DFT results

[HSE06@PBE] beta-gallium nitride(110), film thickness 11.2 Å: calculated lowest direct band-gap energy E_dir = 2.611 eV; vs observed: bulk GaN (cubic, F-43m): band gap = 3.3 eV
[r²SCAN] carobbiite (potassium fluoride), (001)-oriented surface, film thickness 21.3 Å (remark: doubtful: it includes the strain energy of another functional's geometry): γ_surf = 0.22 J m-2
[LDA] NbCr4TaC6 (space group Pmmm, #47): near-Fermi-level density of states (DOS, window half-width ≈ 0.4 eV) = 0.749 states/eV per atom, near-E_F spin polarization = 32.91 %, largest single-site spin moment (m_max) = 1.135 μ_B
[PBE] CrMoO4(100) (space group Cmmm, #65), film thickness 6.5 Å (remark: not the ground state): work function Φ = 5.74 eV